Simulation summary

| formula | symmetry | system | functional | remark | result |
|---|---|---|---|---|---|
| the aqueous cleavage of the Si-C bond of Si(OH)3-C6H5 (a cluster model of a low-k film, as made or after a plasma) by HF2⁻ | - | 3 further explicit waters, etchant at 1 mol/L, associative path | ωB97M-V/C-PCM//B3LYP-D4 | this method missed its lab check | Gibbs energy of the reactant complex relative to the separated reactants (25 °C) 5.0 kJ/mol; Gibbs energy of the first transition state relative to the separated reactants (Si-F forms, 25 °C) 54.3 kJ/mol; Gibbs energy of the intermediate relative to the separated reactants (adduct, 25 °C) 35.6 kJ/mol; Gibbs energy of the second transition state relative to the separated reactants (Si-C breaks and H transfer, 25 °C) 127.2 kJ/mol; Gibbs energy of the product complex relative to the separated reactants (25 °C) -93.2 kJ/mol |
| bare Cu(111) surface | - | C atom (bonded to 3 H and O; one of 4 alike) of intact adsorbed Ti(OMe)4, θ = 1.14 nm⁻² | r2SCAN on r2SCAN+rVV10 geometries | the hole is probably overscreened in this small cell; a charge-transfer final state, so the main line may lie higher | Bader charge of C (with the core hole, counting its charge) -0.59 e; adsorbate's gain of Bader electrons with the core hole (which overstates the charge transfer) 0.69 |
| F-terminated α-Al2O3(0001) (15.3 F/nm²) | - | ligand transfer F* + Al(CH3)3 → CH3* + AlF(CH3)2, which hands CH3 to a top Al atom (originally bonded to 3 O and 3 F; already with 1 CH3 in place of as many F), cell area 1.37 nm² | r2SCAN+rVV10 | a surface atom is also pulled from its site; other bonds change too; the product has a lower form | zero-point correction to the reaction energy (from the separated reactants to the separated products) 0.01 eV |
| a-InGaZnO4 obtained at a quenching rate of 270 K ps⁻¹ | - | O atom (bonded to 1 In, 1 Ga and 2 Zn; 3.97 Å from the defect) at an O vacancy holding one H (charge -1; as H on metal; the missing O was bonded to 1 In, 1 Ga and 2 Zn; nearest metals Ga at 1.7 Å, Zn at 1.9 Å, In at 2.1 Å, Zn at 2.2 Å and Zn at 3.4 Å) | HSE06 on r2SCAN geometries | such values missed their lab check; a learned potential made the glass; metals trap two of the electrons, and in HSE06 such forms are almost never as stable as charge +1 | quadrupole coupling C_Q of ¹⁷O -2.75 MHz |
| isolated tungsten adatom on the (111) surface of iridium subjected to 1.5% tensile biaxial strain | - | - | RPBE | not checked against measurements | hopping diffusion barrier in the easiest direction 0.658 eV |
| hafnium oxide | Pca2_1 | C_O–H_i pair, charge 0, spin 1/2, on the O site with 3 Hf at a mean 2.10 Å, about C1 symmetry, nucleus: H with 1 C at 1.10 Å and 3 Hf at 2.41 to 2.55 Å, part of the defect, 1.1 Å from the atom with the most spin | HSE | this charge is never the stable one; the electron may be partly the host's own | isotropic ¹H hyperfine coupling a -18.6 MHz; axial ¹H hyperfine coupling b (A∥ = a + 2b) -15.9 MHz; net spin on the atom (in its Voronoi cell) 0.059 electrons; net s spin on the atom (in its PAW sphere) -0.004 electrons; net p spin on the atom (in its PAW sphere) 0.006 electrons |
| Sn diffusion along the coincidence interface of Cu(111) with Ti-terminated TiN(111) | - | matched at 4:3 surface cells, rotated by 30°, TiN strained by -2.4% and -2.4% | r²SCAN | this method missed its lab check; an idealized interface | activation energy including any defect formation (along [-101]) 1.46 eV; activation energy including any defect formation (along [1-21]) 1.46 eV; activation energy in the easiest direction minus the bulk's -0.21 eV; activation energy in the easiest direction minus the bulk's, plus the segregation energy -0.57 eV |
| tantalum aluminum carbide (Ta2AlC) | #194 | Mn dopant on a C site | optB86b-vdW on r2SCAN geometries | not checked against measurements | solution energy (against bulk Mn and diamond) 5.63 eV |